Calculated properties

gas-phase dissociation AlH(NHMe) → Al(NHMe) + H by PBE0-D3(BJ)//ωB97X-D3(BJ) (remark: not checked against measurements) => BDE at 0 K 1.83 eV
the gas-phase dissociation Bi(OMe) → Bi + OCH3 by ωB97M-V//ωB97X-D3(BJ) (remark: not checked against measurements) => BDE at 0 K 2.17 eV
cleavage of the OsO3–O bond in gas-phase OsO4 by PBE0-D3(BJ)//ωB97X-D3(BJ) (remark: not checked against measurements) => BDE at 0 K 4.48 eV
SiCl(OH)2 + OH dissociation channel of the isolated SiCl(OH)3 molecule by ωB97M-V//ωB97X-D3(BJ) (remark: not checked against measurements) => BDE at 0 K 5.80 eV
the gas-phase dissociation TaCl4(StBu) → TaCl3(StBu) + Cl by ωB97M-V//ωB97X-D3(BJ) (remark: not checked against measurements) => BDE at 0 K 3.37 eV
gas-phase dissociation NbO(OMe) → NbO + OCH3 by CCSD(T)//ωB97X-D3(BJ) (remark: not checked against measurements; some of this molecule's thresholds have a large triples correction) => BDE at 0 K 4.24 eV
cleavage of the SiFClBr–Cl bond in gas-phase SiFCl2Br by B2GP-PLYP-D3(BJ)//ωB97X-D3(BJ) (remark: not checked against measurements) => BDE at 0 K 4.66 eV
gas-phase dissociation MoCp2Me → MoCpMe + Cp by ωB97M-V//ωB97X-D3(BJ) (remark: not checked against measurements) => BDE at 0 K 4.20 eV
the gas-phase dissociation HfCp2(NH2) → HfCp2 + NH2 by r²SCAN-D4//ωB97X-D3(BJ) (remark: not checked against measurements; a ground state's spin is unsure) => BDE at 0 K 4.42 eV
the gas-phase dissociation WCpH → WH + Cp by ωB97M-V//ωB97X-D3(BJ) (remark: not checked against measurements) => BDE at 0 K 4.13 eV
the gas-phase dissociation CBr3I → CBr2I + Br by ωB97M-V//ωB97X-D3(BJ) (remark: not checked against measurements) => BDE at 0 K 2.20 eV
the gas-phase dissociation Zr(NHMe)(OMe)3 → Zr(OMe)3 + NHMe by B2GP-PLYP-D3(BJ)//ωB97X-D3(BJ) (remark: not checked against measurements) => BDE at 0 K 3.91 eV
cleavage of the MoCl2–I bond in gas-phase MoCl2I by r²SCAN-D4//ωB97X-D3(BJ) (remark: not checked against measurements) => BDE at 0 K 2.72 eV
gas-phase dissociation InH(NMe2) → In(NMe2) + H by ωB97M-V//ωB97X-D3(BJ) (remark: not checked against measurements) => BDE at 0 K 1.11 eV
gas-phase dissociation Co(C2Me2)(CO)(NO) → Co(C2Me2)(NO) + CO, C2Me2: 2-butyne by PBE0-D3(BJ)//ωB97X-D3(BJ) (remark: not checked against measurements) => BDE at 0 K 1.40 eV
the gas-phase dissociation RuCpEt(CO)2 → RuCp(CO)2 + C2H5 by ωB97M-V//ωB97X-D3(BJ) (remark: not checked against measurements) => BDE at 0 K 2.21 eV
gas-phase dissociation BEtCl2 → BCl2 + C2H5 by r²SCAN-D4//ωB97X-D3(BJ) (remark: not checked against measurements) => BDE at 0 K 4.00 eV
gas-phase dissociation HfCl4(NMe3) → HfCl4 + NMe3 by B2GP-PLYP-D3(BJ)//ωB97X-D3(BJ) (remark: not checked against measurements) => BDE at 0 K 1.19 eV
the gas-phase dissociation Se(OH)(OEt) → Se(OEt) + OH by CCSD(T)//ωB97X-D3(BJ) (remark: not checked against measurements) => BDE at 0 K 2.90 eV
the gas-phase dissociation P(SH) → P + SH by r²SCAN-D4//ωB97X-D3(BJ) (remark: not checked against measurements; a ground state's spin is unsure) => BDE at 0 K 2.85 eV
cleavage of the InBr–Cl bond in gas-phase InClBr by CCSD(T)//ωB97X-D3(BJ) (remark: not checked against measurements) => BDE at 0 K 1.83 eV
cleavage of the ReO2Br–O bond in gas-phase ReO3Br by CCSD(T)//ωB97X-D3(BJ) (remark: not checked against measurements; some of this molecule's thresholds have a large triples correction) => BDE at 0 K 5.92 eV
the gas-phase dissociation Ag(O2CH) → Ag + O2CH by r²SCAN-D4//ωB97X-D3(BJ) (remark: not checked against measurements) => BDE at 0 K 2.85 eV
cleavage of the SbBr2–F bond in gas-phase SbFBr2 by ωB97M-V//ωB97X-D3(BJ) (remark: not checked against measurements) => BDE at 0 K 4.50 eV
cleavage of the CH2–Br bond in gas-phase CH2Br by CCSD(T)//ωB97X-D3(BJ) (remark: not checked against measurements) => BDE at 0 K 3.34 eV
gas-phase dissociation Si(nPr)(OMe) → Si(OMe) + nPr by B2GP-PLYP-D3(BJ)//ωB97X-D3(BJ) (remark: not checked against measurements) => BDE at 0 K 2.90 eV
cleavage of the MoBr2–O bond in gas-phase MoOBr2 by CCSD(T)//ωB97X-D3(BJ) (remark: not checked against measurements; some of this molecule's thresholds have a large triples correction) => BDE at 0 K 6.78 eV
CrO2(NH2) + NH2 dissociation channel of the isolated CrO2(NH2)2 molecule by B2GP-PLYP-D3(BJ)//ωB97X-D3(BJ) (remark: not checked against measurements; the double hybrid and the other functionals disagree; a structure keeps a stray imaginary mode; spin-contaminated) => BDE at 0 K 4.91 eV
cleavage of the RuI2–O bond in gas-phase RuOI2 by CCSD(T)//ωB97X-D3(BJ) (remark: not checked against measurements; some of this molecule's thresholds have a large triples correction; a ground state's spin is unsure) => BDE at 0 K 4.65 eV
gas-phase dissociation nHexNH2 → CH3CH2CH2CH2CH2CH2NH + H, parent molecule: hexylamine by B2GP-PLYP-D3(BJ)//ωB97X-D3(BJ) (remark: not checked against measurements) => BDE at 0 K 4.14 eV
gas-phase dissociation SbH(NHMe)2 → SbH(NHMe) + NHMe by PBE0-D3(BJ)//ωB97X-D3(BJ) (remark: not checked against measurements) => BDE at 0 K 2.32 eV
cleavage of the CHCl2–F bond in gas-phase CHFCl2 by ωB97M-V//ωB97X-D3(BJ) (remark: not checked against measurements) => BDE at 0 K 4.65 eV